Calculated properties

Task: estimate the DLPNO-CCSD(T)/CBS//B3LYP-D4 plus ωB97M-V/SMD solvation result for the reaction Br2 + AlCl2(NH2)(H2O) → NH2Br + AlBrCl2(H2O) in aqueous solution (undissociated molecules at 1 mol/L in pure water, no explicit solvent) (remark: checked against only a few measurements).
Answer: Gibbs energy of reaction at 25 °C 56.1 kJ/mol

Q: What does r2SCAN-D4/SMD//B3LYP-D4 give for the reaction H2O2 + Ge(GeH3)2(OGeH3)2 → H2O + Ge(GeH3)(OGeH3)3 in aqueous solution (undissociated molecules at 1 mol/L in pure water, no explicit solvent) (remark: checked against only a few measurements)?
A: The Gibbs energy of reaction at 25 °C is -371.4 kJ/mol.

Q: What does ωB97M-V/C-PCM//B3LYP-D4 give for the reaction S(O)2(OH)(OOH) + Si(OH)3(GeH3) → H2SO4 + Si(OH)3(OGeH3) in aqueous solution (undissociated molecules at 1 mol/L in pure water, no explicit solvent) (remark: checked against only a few measurements)?
A: The Gibbs energy of reaction at 25 °C is -488.3 kJ/mol.

Q: What does ωB97M-V/C-PCM//B3LYP-D4 give for the aq. reaction forming SiF4 plus GeH(SiH3)3 from HF plus SiF3(Ge(SiH3)3) (undissociated molecules at 1 mol/L in pure water, no explicit solvent) (remark: checked against only a few measurements)?
A: The Gibbs energy of reaction at 25 °C is -107.3 kJ/mol.

Task: estimate the ωB97M-V/SMD//B3LYP-D4 result for the aqueous reaction SiF3(CH2CH3) + H2O → CH3(CH3) + SiF3(OH) (undissociated molecules at 1 mol/L in pure water, no explicit solvent) (remark: checked against only a few measurements).
Answer: Gibbs energy of reaction at 25 °C -89.5 kJ/mol and electronic energy of reaction -77.5 kJ/mol

Q: What does r2SCAN-D4/SMD//B3LYP-D4 give for the reaction NH2OH + [SiH2(OH)(BH3)]⁻ → SiH2(OH)(ONH2) + [BH4]⁻ in aqueous solution (undissociated molecules at 1 mol/L in pure water, no explicit solvent) (remark: checked against only a few measurements; continuum solvation is poor at so high a charge)?
A: The Gibbs energy of reaction at 25 °C is -88.9 kJ/mol.

Task: estimate the r2SCAN-D4/SMD//B3LYP-D4 result for the aqueous reaction HOCl + H16OSi10 (SMILES O[Si]12[SiH2][SiH]3[SiH2][SiH]([SiH2][SiH]([SiH2]3)[SiH2]1)[SiH2]2) → HCl + H16O2Si10 (SMILES O[Si]12O[SiH2][SiH]3[SiH2][SiH]([SiH2][SiH]([SiH2]3)[SiH2]1)[SiH2]2) (undissociated molecules at 1 mol/L in pure water, no explicit solvent) (remark: checked against only a few measurements).
Answer: Gibbs energy of reaction at 25 °C -406.1 kJ/mol

Task: estimate the r2SCAN-D4/SMD//B3LYP-D4 result for the reaction S(O)2(OH)(OOH) + Si(GeH3)4 → H2SO4 + Si(GeH3)3(OGeH3) in aqueous solution (undissociated molecules at 1 mol/L in pure water, no explicit solvent) (remark: checked against only a few measurements).
Answer: Gibbs energy of reaction at 25 °C -403.7 kJ/mol

Task: estimate the DLPNO-CCSD(T)/CBS//B3LYP-D4 plus ωB97M-V/SMD solvation result for the aqueous reaction H2O + Hf(OH)3(OHfF2(OH)) → HfF2(OH)2 + Hf(OH)4 (undissociated molecules at 1 mol/L in pure water, no explicit solvent) (remark: checked against only a few measurements).
Answer: Gibbs energy of reaction at 25 °C 12.1 kJ/mol

Task: estimate the ωB97M-V/C-PCM//B3LYP-D4 result for the reaction SiF3(PH2) + H2O → SiF3(OH) + PH3 in aqueous solution (undissociated molecules at 1 mol/L in pure water, no explicit solvent) (remark: checked against only a few measurements).
Answer: Gibbs energy of reaction at 25 °C -97.1 kJ/mol

Q: What does ωB97M-V/C-PCM//B3LYP-D4 give for the reaction B(NH2)2(NHB(NH2)2) + H2O = B(NH2)3 + B(OH)(NH2)2 (aqueous, as written) (undissociated molecules at 1 mol/L in pure water, no explicit solvent) (remark: checked against only a few measurements)?
A: The Gibbs energy of reaction at 25 °C is -50.6 kJ/mol.

Task: estimate the PBE0-D3(BJ)/SMD//B3LYP-D4 result for the aqueous reaction SiF3(Si(GeH3)2(SiH3)) + H2O → SiF3(OH) + SiH(GeH3)2(SiH3) (undissociated molecules at 1 mol/L in pure water, no explicit solvent) (remark: checked against only a few measurements).
Answer: Gibbs energy of reaction at 25 °C -86.8 kJ/mol